Simulation summary

With r2SCAN meta-GGA, we obtain for the (0001) surface plane of Zn2PtTa4 [P6_222] a WF of 4.34 eV.
With r2SCAN meta-GGA, we obtain for the (311) surface plane of α-Cr2Ti (spin-paired calculation) a WF of 4.09 eV.
With r2SCAN meta-GGA, we obtain for the (001) surface plane of Mo2NaO5 [P-1] a WF of 3.16 eV.
With r2SCAN meta-GGA, we obtain for the (01-18) surface plane of Zr4C2ON [R-3m] a WF of 2.46 eV.
With r2SCAN meta-GGA, we obtain for the (100) surface plane of ReV2 [P4_2/mnm] a WF of 4.45 eV.
With r2SCAN meta-GGA, we obtain for the (11-20) surface of RbCuAu4 [P-6m2] a WF of 4.06 eV.
Calculations on the (0001) surface plane of V2HfC2 [R-3m] with r2SCAN meta-GGA yield a WF of 4.44 eV.
With r2SCAN meta-GGA, we obtain for the (10-14) surface of HfWC2 [R-3m] a WF of 3.53 eV.
Calculations on the (001) surface plane of Ta2HfN4 [Cmcm] with r2SCAN meta-GGA yield a WF of 3.69 eV.
Calculations on the (0001) surface plane of Ta2Hf3Si3B [P6_3/mcm] with r2SCAN meta-GGA yield a WF of 3.76 eV.
Calculations on the (01-14) surface of Ca3Zr4O4 [P-3m1] with r2SCAN meta-GGA yield a WF of 2.29 eV.
Calculations on the (101) surface plane of PtTa [P4/mmm] with r2SCAN meta-GGA yield a WF of 4.87 eV.
With r2SCAN meta-GGA, we obtain for the (11-20) surface plane of Zn3Ni2Ca [P6/mmm] (spin-paired calculation) a WF of 3.77 eV.
With r2SCAN meta-GGA, we obtain for the (111) surface plane of Sc8C2N3 [C2/m] a WF of 3.12 eV.
With r2SCAN meta-GGA, we obtain for the (001) surface plane of Pd2Os2TiHf2 [I4/mmm] a WF of 4.80 eV.
With r2SCAN meta-GGA, we obtain for the (01-15) surface plane of Os4Ta3Li [R-3m] a WF of 4.41 eV.
With r2SCAN meta-GGA, we obtain for the (211) surface plane of Rh2LaP2 [P4/nmm] a WF of 3.89 eV.
With r2SCAN meta-GGA, we obtain for the (114) surface plane of Al5Ru8Ta3 [P4/mmm] a WF of 4.65 eV.
Calculations on the (210) surface of VW4Ge2Si [I4/mcm] with DFT (PBEsol) yield a WF of 4.64 eV.
With r2SCAN+rVV10, we obtain for the (001) surface of Ni12GaTe20Cl3 [C2/m] (no spin) a WF of 6.12 eV.
With r2SCAN meta-GGA, we obtain for the (10-10) surface plane of V5Ge3 [P6_3/mcm] a WF of 4.82 eV.
With r2SCAN meta-GGA, we obtain for the (10-10) surface plane of hexagonal Laves phase Os2Ce a WF of 3.01 eV.
Calculations on the (031) surface plane of Pt2Nb [Immm] with r2SCAN meta-GGA yield a WF of 4.80 eV.
With r2SCAN meta-GGA, we obtain for the (211) surface of L12 Pt3In [Pm-3m] a WF of 4.85 eV.